First-principles data

Formula  System  Theory  Remark  Result
single gas-phase pair of neutral Li and B atoms  sign convention: + for a positive B end, state: lowest found  scalar-relativistic r2SCAN  -  dipole moment with the atoms 0.6 Å apart -2.80 D; dipole moment with the atoms 0.7 Å apart -3.22 D; dipole moment with the atoms 0.8 Å apart -3.50 D; dipole moment with the atoms 0.9 Å apart -3.58 D; dipole moment with the atoms 1 Å apart -3.53 D; dipole moment with the atoms 1.1 Å apart -3.43 D
vacancy-compensated Sc-doped Pca2₁ Hf0.5Zr0.5O2, Sc on 6.25% of cation sites and vacancies on 1.56% of O sites  (111) film, biaxial strain ε = +1%, one quasi-random cation arrangement in a Hf15Zr15Sc2O63 cell  r2SCAN+rVV10  -  Sc effective coordination number 6.1; mean bond length around Sc 2.141 Å; Hf effective coordination number 6.7; mean bond length around Hf 2.135 Å; Zr effective coordination number 6.6; mean bond length around Zr 2.147 Å
bixbyite In2O3  silver interstitial  r²SCAN  -  distance between Ag and its nearest neighbor O in the +3 charge state 2.21 Å; distance between Ag and its nearest neighbor O in the +2 charge state 2.23 Å; distance between Ag and its nearest neighbor O in the +1 charge state 2.37 Å
the gas-phase dissociative ionization e⁻ + AlMe2(NHMe) → AlMe(NHMe) + CH3⁺ + 2 e⁻  -  r2SCAN-D4//ωB97X-D3(BJ)  not checked against measurements  0 K thermochemical limit for the reaction 13.43 eV
gas-phase dissociation Sc(OMe)3⁺ → Sc(OMe)2⁺ + OCH3  -  ωB97M-V//ωB97X-D3(BJ)  not checked against measurements  dissociation energy (T = 0 K) 1.61 eV
the gas-phase dissociative electron attachment e⁻ + n-C5H12 → nBu + CH3⁻  parent molecule: pentane  PBE0-D3(BJ)//ωB97X-D3(BJ)  not checked against measurements  0 K thermochemical limit for the reaction 3.74 eV
Co_4 cluster on monolayer MoSe2  most stable structure that is 3D or stands on the surface  r2SCAN+rVV10  -  shortest Co-Co distance in the cluster 2.28 Å; minimum distance to surface Se atoms 2.24 Å; Σq_Bader over the cluster atoms 0.85 e; net Hirshfeld spin moment of the cluster 6.6 μB; cluster/support interaction energy with the isolated cluster kept at its adsorbed geometry (positive for attraction) 3.72 eV
thermal ALD of Ir on Ir(111) from Ir(Me-amd)(CO)2, then NH3, then H2  doses: 10 Pa for 2 s then 100 Pa for 10 s then 100 Pa for 10 s, with 5 s purges, Me-amd: N,N'-dimethylacetamidinate  a mean-field microkinetic model on rev-vdW-DF2 (worse than guessing on published processes)  this model missed its lab check; the model has no sink for the precursor's carbon, so any that stays limits growth; no growth of Ir, with solid C favoured; that may be false, as this functional puts deposition too far uphill  net growth per cycle (GPC) of Ir at 100 °C 0.027 atoms/nm²
4H-SiC  pair made of phosphorus on the silicon site and interstitial carbon, 4H polytype, charge 0, spin 1/2, on the hexagonal site of Si, about Cs symmetry, nucleus: C with 1 C at 1.40 Å and 3 Si at 1.83 to 1.88 Å, 1.4 Å from the atom with the most spin  r2SCAN on HSE06 geometries  -  Voronoi atomic spin population ρ 0.117 electrons
amorphous In-Ga-Zn oxide (In:Ga:Zn = 1:4:1)  O atom (neighbours Ga at 1.86 Å (which has 4 O), Ga at 1.92 Å (3 O), Ga at 1.92 Å (4 O); 2.67 Å from the defect) at an O vacancy (charge +1; the missing O was bonded to 1 In and 2 Ga; nearest metals In at 1.4 Å, Ga at 1.8 Å, Ga at 3.2 Å, Ga at 3.3 Å and Ga at 3.4 Å)  HSE06 on r2SCAN geometries  not checked against measurements; a learned potential made the glass; this form is never the stable one in HSE06  ¹⁷O isotropic hyperfine coupling constant -47.9 MHz; ¹⁷O hyperfine tensor eigenvalue closest to zero -36.8 MHz; principal ¹⁷O hyperfine coupling constant of intermediate magnitude -37.1 MHz; principal value of A(¹⁷O) with the largest magnitude -69.9 MHz
single gas-phase pair of neutral Br and Kr atoms  spin treatment: unrestricted, state: lowest found  scalar-relativistic r2SCAN  -  2M_S at R = 1.3 Å 1; 2M_S at R = 1.4 Å 1; 2M_S at R = 1.5 Å 1; 2M_S at R = 1.6 Å 1; 2M_S at R = 1.8 Å 1; 2M_S at R = 2 Å 1
a C vacancy near the interface of SiO2 on 4H-SiC(11-20)  2.2 Å into the 4H-SiC from interface 2, at a site bonded to 4 Si  r²SCAN  one site in one model; shallow levels aren't counted; the defect moves or rebonds away from this site  most stable defect charge state at the valence-band edge of 4H-SiC 1 e; stable charge q for a Fermi energy at the 4H-SiC conduction-band edge 0.00 e